DFT results

Y4IrIn in F-43m; r2SCAN; formation energy per atom: -0.65 eV/atom
Ba2SiTe5 in Cm; r²SCAN+rVV10; formation energy per atom: -1.06 eV/atom
TiNiB4 in P6/mmm; r2SCAN; formation energy per atom: -0.53 eV/atom
CaRhZn4 in Pmma; r2SCAN; formation energy per atom: -0.33 eV/atom
Na2PbO3 (sodium metaplumbate) in C2/m; r2SCAN; formation energy per atom: -1.49 eV/atom [expt.: Na2PbO3 (phase not stated): formation enthalpy -205 kcal/mol (298 K)]
TaCu2Zn in P4/mmm; r2SCAN; formation energy per atom: 0.00 eV/atom
AgCr5S8 in P21/m; r2SCAN; formation energy per atom: -0.94 eV/atom
NbNi3Si2 in C2/m; r2SCAN; formation energy per atom: -0.56 eV/atom